Compound & Space group & Case & Functional & Remark & Result \\
\hline
SnGeSe$_4$ & C2 & - & DFT-LDA & doubtful & electronic density of states near the Fermi level (within about 0.4 eV) 0.283 states/eV per atom \\
Cs$_2$LiVS$_4$ & Fddd & +2.4% uniaxial strain along [010] & DFT-LDA & - & m$_e$* 1.33 m0 \\